Calculated properties

Within transition-state theory with Eckart tunneling on PW6B95-D3(BJ)//ωB97X-D3(BJ), the exchange reaction GeH(CH2CH3)3(g) + Zn(C2H5)2(g) → Ge(CH2CH3)4(g) + ZnH(C2H5)(g) (remark: not checked against measurements) is found to have a decadic logarithm of the reaction rate constant in cm³ per molecule per second at 100 °C in the high-pressure limit of -35.1, a decadic logarithm of the reaction rate constant in cm³ per molecule per second at 200 °C in the high-pressure limit of -31.1, a decadic logarithm of the reaction rate constant in cm³ per molecule per second at 300 °C in the high-pressure limit of -28.5 and a decadic logarithm of the reaction rate constant in cm³ per molecule per second at 400 °C in the high-pressure limit of -26.6.
A Cl atom (bonded to Mo, and to Hf of the surface; Cl-Mo 2.69 Å, Cl-surface Hf 2.54 Å) of intact adsorbed MoOCl4 on clean monoclinic HfO2(-111) slab (surface concentration Γ = 0.76 nm⁻²) was studied in HSE06 ΔSCF on r2SCAN+rVV10 geometries (remark: its lab check passed, but had no case like this), where its BE(Cl 2p3/2) relative to E_vac of the surface prior to adsorption (single-line experimental calibration) equals 203.54 eV.
CH3CH(ads) → CH3(ads) + CH(ads) on C54-TiSi2(131), Si/Ti-terminated, Miller indices referred to axes a < b < c was studied in harmonic transition-state theory on optB88-vdW//rev-vdW-DF2 (remark: the same calculation in rev-vdW-DF2 missed its lab check on barriers), where its log10(k1/s⁻¹), forward step, T = 200 °C equals 0.5, its log10(k1/s⁻¹), forward step, T = 300 °C equals 2.8, its log10(k1/s⁻¹), forward step, T = 400 °C equals 4.4 and its lg(k_rev/s⁻¹) at 300 °C, site-normalised, unit coverages equals 2.5.
The (B_{Mg} + Na_{Mg}) complex in rock-salt MgO (charge -1, Cs symmetry, local vibrational mode: the 3rd highest of 3) was studied in r2SCAN (remark: its lab check passed, but had no case like this; may lie within the host's longitudinal optical band), where its harmonic vibrational frequency shift on substituting ¹⁰B for the defect's ¹¹B equals 17.1 1/cm.
Within binary-encounter-Bethe (BEB) theory on G0W0 levels//ωB97X-D3(BJ), gaseous CF3NO (name: trifluoronitrosomethane) (remark: not checked against measurements) is found to have a total ionization cross section at an incident electron energy of 12 eV of 0.0564 Å², a total ionization cross section at an incident electron energy of 15 eV of 0.246 Å², a total ionization cross section at an incident electron energy of 20 eV of 0.981 Å², a total ionization cross section at an incident electron energy of 30 eV of 3.23 Å², a total ionization cross section at an incident electron energy of 50 eV of 5.94 Å² and a total ionization cross section at an incident electron energy of 70 eV of 7.14 Å².
A Ga atom (bonded to 4 O; 3.98 Å from the defect) at interstitial H (charge +1; as a hydroxyl; nearest metals Zn at 2.4 Å, Ga at 2.4 Å, Zn at 2.4 Å, Ga at 2.6 Å and Zn at 3.0 Å) in amorphous Ga-Zn oxide (Ga:Zn = 1:1) was studied in r2SCAN (remark: not checked against measurements; a learned potential made the glass; without the cell's charged background, about 0.2 eV higher per unit of positive charge; with the core hole its sign may differ), where its initial-state chemical shift of the Ga 1s binding energy from its mean in the defect-free film equals 0.06 eV and its initial-state ΔBE(Ga 1s) vs. the same atom without the defect equals 0.27 eV.
monolayer PbSnTe2 in the SnS structure, Sn and Te on top, Pb and Te at the bottom (diagonal polar variant, own equilibrium lattice constants) was studied in r2SCAN (remark: not checked against measurements), where its relative energy E_rel with the polar configuration as reference equals 2.46 meV per 4-atom cell.
One impact of a neutral 25 eV Ar atom on α-cristobalite SiO2(101) with 4.9 Si–H per nm² (normal incidence, aimed 0.1 Å from the highest Si atom, on a line passing 0.68 Å from an H 1.3 Å above the top and 0.10 Å from an Si at the top, slab at 0 K, at the moment of greatest force on the projectile) was studied in r2SCAN molecular dynamics (remark: one trajectory, not a mean), where its F_net on the projectile equals 35.0 eV/Å, its projectile–Si nearest-neighbor distance equals 1.56 angstrom and its projectile depth coordinate measured from the host's highest atom (positive into the solid) equals -1.20 angstrom.